Simulation summary

rev-vdW-DF2 run on WInO₄ (space group P2₁/c), -1.2% [100] uniaxial strain finished: electronic DOS in a window of about ±0.4 eV centered on the Fermi energy = 0.404 states/eV per atom
LDA run on PbCdSn2TeSe3 (space group Pmmm) finished: electronic DOS in a window of about ±0.4 eV centered on the Fermi energy = 0.119 states/eV per atom, highest Γ-point phonon frequency of the simulation cell = 138.5 cm⁻¹, ΔH_mix relative to PbCdSn₂Se₄ (Pmmm) and PbCdSn₂Te₄ (Pmmm) = 13.05 meV atom⁻¹
r2SCAN run on Ru₃WO₈ (space group Immm) finished: electronic DOS in a window of about ±0.4 eV centered on the Fermi energy = 0.444 states/eV per atom, highest Γ-point phonon frequency of the simulation cell = 790.5 cm⁻¹
rVV10 run on ZrMoS4 (space group Pmmn), +3.6% uniaxial strain along [100], other dimensions held finished: electronic DOS in a window of about ±0.4 eV centered on the Fermi energy = 0.631 states/eV per atom, ΔE vs. the undeformed cell = 12.25 meV atom⁻¹, σ (uniaxial, tension positive) = 4.914 GPa
HSE06 run on CaY₂Ag₂Au (space group I4mm) finished: electronic DOS in a window of about ±0.4 eV centered on the Fermi energy = 0.547 states/eV per atom
HSE06 run on ZrMoN2 (space group P312) finished: electronic DOS in a window of about ±0.4 eV centered on the Fermi energy = 0.239 states/eV per atom
SCAN run on ZnYAl₄ (space group P3̄m1) finished: electronic DOS in a window of about ±0.4 eV centered on the Fermi energy = 0.445 states/eV per atom
LDA run on LiNi₂As₂ (space group Fmmm) finished: electronic DOS in a window of about ±0.4 eV centered on the Fermi energy = 0.564 states/eV per atom
TM run on ordered InAs₀.₅Sb₀.₅ (space group C2/m) finished: electronic DOS in a window of about ±0.4 eV centered on the Fermi energy = 0.473 states/eV per atom
AM05 run on Y₂AlN (space group C2/m) finished: electronic DOS in a window of about ±0.4 eV centered on the Fermi energy = 0.549 states/eV per atom
r2SCAN+D3(BJ) run on ZrSe (space group P4/nmm) finished: electronic DOS in a window of about ±0.4 eV centered on the Fermi energy = 0.555 states/eV per atom
PBEsol run on C15 TaV2 (space group Fd-3m) finished: electronic DOS in a window of about ±0.4 eV centered on the Fermi energy = 1.312 states/eV per atom
PBEsol run on Ca3NbSn2O9 (space group P-3m1) finished: electronic DOS in a window of about ±0.4 eV centered on the Fermi energy = 0.375 states/eV per atom
BEEF-vdW run on SnMo3S6Te2 (space group P3m1) finished: electronic DOS in a window of about ±0.4 eV centered on the Fermi energy = 0.143 states/eV per atom
r2SCAN run on SrCu2O3 (space group Cmmm) finished: electronic DOS in a window of about ±0.4 eV centered on the Fermi energy = 0.296 states/eV per atom
r2SCAN run on VRuCoPt (space group P1̄) finished: electronic DOS in a window of about ±0.4 eV centered on the Fermi energy = 0.744 states/eV per atom